DFT results

Q: What does r²SCAN+rVV10 give for In₃La₉C₂ (P3̄m1, No. 164) (remark: the magnetic order is undecided)?
A: The net moment is 0.1 μB/atom.

Q: What does r²SCAN give for SnCu₂S₃ (Cc, No. 9)?
A: The net moment is 0.0 μB/atom.

Task: estimate the r²SCAN result for Lu₂O₅C (Cmcm, No. 63).
Answer: net moment 0.0 μB/atom

Task: estimate the r²SCAN result for NiNb29N50 (Amm2).
Answer: net moment 0.0 μB/atom

Task: estimate the r²SCAN result for ZnNi₅Ge₃ (P6₃/mcm, No. 193).
Answer: net moment 0.0 μB/atom

Q: What does HSE06 give for SnMgCuLiS₄ (Pc, No. 7)?
A: The net moment is 0.0 μB/atom.

Q: What does vdW-DF-cx give for PdBiTe (P3m1, No. 156)?
A: The net moment is 0.0 μB/atom.

Task: estimate the PBEsol result for Al₂Sc₄O₉ (P2₁/c, No. 14).
Answer: net moment 0.0 μB/atom

Task: estimate the vdW-DF3-opt2 result for Tl₅GeS₄ (C2/m, No. 12).
Answer: net moment 0.0 μB/atom

Q: What does r²SCAN+rVV10 give for AsPS₃ (P2₁/c, No. 14)?
A: The net moment is 0.0 μB/atom.

Q: What does r²SCAN give for Al₄BeB₂O₁₀ (Pc, No. 7)?
A: The net moment is 0.0 μB/atom.

Q: What does r²SCAN+rVV10 give for AgMgPS4 (I-4)?
A: The net moment is 0.0 μB/atom.

Task: estimate the r²SCAN result for NdTmO2Te (I4mm) (remark: 4f moments left out).
Answer: net moment 0.0 μB/atom

Task: estimate the r²SCAN result for V₃Al₂LiO₈ (R3̄m, No. 166).
Answer: net moment 0.0 μB/atom

Q: What does r²SCAN+rVV10 give for TaNb3Pt4In3Ga (I222)?
A: The net moment is 0.0 μB/atom.

Task: estimate the r²SCAN result for TaCsP₂ (C2/c, No. 15).
Answer: net moment 0.0 μB/atom

Task: estimate the r²SCAN+rVV10 result for SnC₂O₄ (C2/c, No. 15).
Answer: net moment 0.0 μB/atom

Task: estimate the r²SCAN result for Nb₃As (Pm3̄n, No. 223).
Answer: net moment 0.0 μB/atom

Task: estimate the r²SCAN+rVV10 result for LiAg2SbS4 (I-4).
Answer: net moment 0.0 μB/atom

Task: estimate the r²SCAN result for Mg₅GdSr₅NaO₁₂ (P2₁/m, No. 11) (remark: the magnetic order is undecided).
Answer: net moment 0.3 μB/atom

Q: What does r²SCAN give for Co4NiPt (C2)?
A: The net moment is 1.4 μB/atom.

Task: estimate the r²SCAN result for HgAg₂GeS₄ (I4̄2m, No. 121).
Answer: net moment 0.0 μB/atom

Q: What does r²SCAN+rVV10 give for AuCs₂H₂ (R3̄m, No. 166) (remark: the magnetic order is undecided)?
A: The net moment is 0.1 μB/atom.

Task: estimate the r²SCAN result for Ni₁₇Lu₂ (P6₃/mmc, No. 194).
Answer: net moment 0.5 μB/atom
Measurements on it find a saturation moment per atom of 0.263 μB (possible nickel contamination, not corrected).

Task: estimate the LDA result for AuNb₄C₃ (P6₃/mmc, No. 194).
Answer: net moment 0.0 μB/atom

Q: What does r²SCANh give for Si₂AsH₄ (R3̄, No. 148)?
A: The net moment is 0.0 μB/atom.

Task: estimate the r²SCAN result for Ga₂PtCs (R3̄m, No. 166).
Answer: net moment 0.0 μB/atom

Task: estimate the r²SCAN result for rock-salt EuO.
Answer: net moment 3.5 μB/atom
Measurements on it find a saturation moment per atom of 3.4 μB (NaCl type, 0 K).

Task: estimate the r²SCAN+U result for CdTiO3 (Pnma).
Answer: net moment 0.0 μB/atom

Q: What does HSE06 give for Zn7TlInGe7As16 (P1)?
A: The net moment is 0.0 μB/atom.

Task: estimate the r²SCAN result for Ga₂ZnSiP₄ (I4̄2m, No. 121).
Answer: net moment 0.0 μB/atom

Task: estimate the r²SCAN+rVV10 result for La₄Ge₃ (I4̄3d, No. 220).
Answer: net moment 0.0 μB/atom